formula, symmetry, functional, result, experimental value
ThHf2, P6/mmm, r2SCAN, density 12.44 g/cm³; energy above competing phases 191 meV/atom; cohesive energy 6.03 eV/atom; states at Fermi level 0.85 per eV per atom, -
Li₂SO₄, No. 121, PBEsol, density 2.26 g/cm³, "Li2SO4 (monoclinic, P21/c): density 2.22 g/cm³"
LuBO₃, No. 182, r2SCAN, density 6.83 g/cm³; energy above competing phases 34 meV/atom; cohesive energy 7.11 eV/atom, LuBO3 (phase not stated): density 6.9 g/cm³
Cr₂NiS₄, No. 12, r2SCAN+rVV10, density 4.35 g/cm³; energy above competing phases -6 meV/atom; cohesive energy 4.44 eV/atom, -
Sr₁₄C₃₈P₇, No. 147, r2SCAN, density 3.50 g/cm³; cohesive energy 6.15 eV/atom; states at Fermi level 0.18 per eV per atom, -
ZrCdN₂, No. 166, r2SCAN, density 7.47 g/cm³; cohesive energy 5.00 eV/atom, -
Ti₃Bi₄O₁₂, No. 139, r2SCAN, density 8.18 g/cm³; energy above competing phases 58 meV/atom; cohesive energy 5.25 eV/atom, density 7.96 g/cm³ (tetragonal)
In₂SrP₂, No. 194, r2SCAN+rVV10, density 4.83 g/cm³; energy above competing phases -72 meV/atom; cohesive energy 3.65 eV/atom, -
Al2WO6, P-31m, r2SCAN, density 6.62 g/cm³; energy above competing phases 34 meV/atom; cohesive energy 6.41 eV/atom, -
B2C2O7, R32, r2SCAN, density 2.41 g/cm³; cohesive energy 6.13 eV/atom, -
Ga₂MgTe₄, No. 111, r2SCAN+rVV10, density 5.03 g/cm³; cohesive energy 3.11 eV/atom, -
Sc₂BNH, No. 166, PBE, density 3.75 g/cm³; energy above competing phases 21 meV/atom; cohesive energy 5.60 eV/atom; states at Fermi level 0.32 per eV per atom, -
Bi₂PdYLi₃, No. 160, r2SCAN+rVV10, density 7.17 g/cm³; energy above competing phases 104 meV/atom; cohesive energy 3.38 eV/atom, -
Sn₆SiO₈, No. 216, r2SCAN+rVV10, density 5.29 g/cm³; energy above competing phases 60 meV/atom; cohesive energy 4.91 eV/atom, -
Li2PdPt, Pnma, r2SCAN+rVV10, density 9.73 g/cm³; energy above competing phases 0 meV/atom; states at Fermi level 0.30 per eV per atom, -
LaCaN, No. 160, r2SCAN+rVV10, density 4.41 g/cm³; cohesive energy 4.72 eV/atom, -